Calculated properties

titanium zinc tin nitride Ti4ZnSnN2 (P-6m2, hexagonal), neutral nitrogen vacancy (V_{N}), periodic cell with 32 atoms by rev-vdW-DF2 → density of states within about 0.4 eV of the Fermi level 0.609 states/eV per atom
HfTiV2O8 (Pm), Cl substituting for O (site 6 of 8), 12.5% Cl by GGA-PBEsol → density of states within about 0.4 eV of the Fermi level 0.248 states/eV per atom, spin polarisation near the Fermi level 95.95 %, net spin moment of the cell 3 μB, largest spin moment on one atom 1.628 μB
cubic palladium diselenide, neutral palladium vacancy (V_{Pd}), periodic cell with 24 atoms by GGA-PBEsol → density of states within about 0.4 eV of the Fermi level 0.573 states/eV per atom
TaWSe4 (P-6m2), neutral W vacancy, 24-atom cell by rev-vdW-DF2 (remark: doubtful) → density of states within about 0.4 eV of the Fermi level 0.704 states/eV per atom
Ge3Sn (P3m1) by GGA-PBEsol → density of states within about 0.4 eV of the Fermi level 0.126 states/eV per atom
B2 IrAl (Pm-3m), Ge substituting for Al, 12.5% Ge by PW91 (remark: doubtful) → density of states within about 0.4 eV of the Fermi level 0.444 states/eV per atom
Si2CGe (R3m, rhombohedral), neutral carbon on the silicon site (C_{Si}) (3-fold site), periodic cell with 28 atoms by DFT-LDA → density of states within about 0.4 eV of the Fermi level 0.193 states/eV per atom
TaRe2 (I4/mmm), Hf substituting for Re, 1 in 18 by GGA-PBEsol (remark: doubtful: the k-mesh, or the interpolation on it, may be too coarse) → density of states within about 0.4 eV of the Fermi level 0.621 states/eV per atom
IrRhCu6 intermetallic (P-6m2, hexagonal) by r²SCAN → density of states within about 0.4 eV of the Fermi level 0.780 states/eV per atom
MoSi4C5 (P3m1), Sb substituting for Si (site 4 of 4), 1 in 16 by r²SCAN → density of states within about 0.4 eV of the Fermi level 0.213 states/eV per atom
silver(II) oxide (P42/mmc, tetragonal), silver-site lithium (Li_{Ag}), x_Li = 25% by PW91 (remark: doubtful: the average over energy may be far from the value at the Fermi level itself, and can even change the other way) → density of states within about 0.4 eV of the Fermi level 0.336 states/eV per atom
In2CTe (R3m, rhombohedral) by PBE+D4 → density of states within about 0.4 eV of the Fermi level 0.037 states/eV per atom
tungsten molybdenum nitride WMo3N4 (Cm, monoclinic), tungsten-site zirconium (Zr_{W}) (site 1 of 2), 1/4 substitution by r²SCAN → density of states within about 0.4 eV of the Fermi level 0.381 states/eV per atom
YHg intermetallic (Pm-3m, cubic), neutral oxygen in an interstitial position (O_{i}), periodic cell with 32 atoms by r²SCAN → density of states within about 0.4 eV of the Fermi level 0.692 states/eV per atom
rock-salt indium nitride (Fm-3m, cubic) by PBEsol+D3(BJ) (remark: doubtful) → density of states within about 0.4 eV of the Fermi level 0.043 states/eV per atom
L12 Ni3Fe (Pm-3m, cubic) by GGA-PBEsol → density of states within about 0.4 eV of the Fermi level 0.887 states/eV per atom, spin polarisation near the Fermi level -60.38 %, largest spin moment on one atom 2.828 μB [experimental value: ordered moment 2.97 μB (Cu3Au type (L1_2), for Fe, 298 K, neutron diffraction and magnetization)]
Si3CGe2 (P3m1, trigonal) by r²SCAN → density of states within about 0.4 eV of the Fermi level 0.106 states/eV per atom
Hf5C2N3 (R-3m, rhombohedral) by optB88-vdW → density of states within about 0.4 eV of the Fermi level 0.236 states/eV per atom
tantalum niobium nitride TaNbN2 (P-3m1, trigonal), neutral boron in an interstitial position (B_{i}), periodic cell with 32 atoms by optB88-vdW → density of states within about 0.4 eV of the Fermi level 0.205 states/eV per atom
yttrium scandium nitride YSc6N7 (R-3m, rhombohedral), nitrogen-site oxygen (O_{N}) (site 4 of 4), x_O = 14.3% by DFT-LDA → density of states within about 0.4 eV of the Fermi level 0.141 states/eV per atom
molybdenum mononitride (P63/mmc, hexagonal), molybdenum-site tungsten (W_{Mo}) (site 1 of 2), doped at 1 in 16, biaxially strained by -0.8% in the (0001) plane by optB86b-vdW → density of states within about 0.4 eV of the Fermi level 0.401 states/eV per atom
bismuth ruthenium iron oxide Bi2RuFeO6 (R3, rhombohedral), iron-site nickel (Ni_{Fe}), 1/4 substitution by GGA-PBEsol (remark: not the ground state) → density of states within about 0.4 eV of the Fermi level 0.612 states/eV per atom, spin polarisation near the Fermi level 9.36 %, net spin moment of the cell 11.82 μB, largest spin moment on one atom 3.345 μB
PtNiGeSi (P21/m, monoclinic) by AM05 → density of states within about 0.4 eV of the Fermi level 0.370 states/eV per atom
Ta3Al5 (P4/mmm), Si substituting for Al (next to 8 Al and 4 Ta), 20% Si by GGA-PBEsol → density of states within about 0.4 eV of the Fermi level 0.500 states/eV per atom